DFT results

Q: What does PET-MAD-S 1.6 (machine-learned potential) give for In2Ga3SbAs4 [R3m]?
A: The elastic stiffness coefficient c44 is 28.21 GPa, the isotropic Poisson ratio (VRH) is 0.268, the Vickers hardness predicted by an empirical model is 4.573 GPa, the longitudinal wave velocity of the polycrystalline aggregate is 4.189 km s⁻¹, the transverse elastic wave velocity in the polycrystal is 2.359 km s⁻¹ and the Debye temperature from elastic wave velocities is 262.9 K.

Q: What does HISS+SOC give for LaNiBi [F-43m]?
A: The elastic stiffness coefficient c44 is 28.71 GPa, the isotropic Poisson ratio (VRH) is 0.275, the longitudinal wave velocity of the polycrystalline aggregate is 3.855 km s⁻¹, the transverse elastic wave velocity in the polycrystal is 2.148 km s⁻¹ and the Debye temperature from elastic wave velocities is 243.9 K.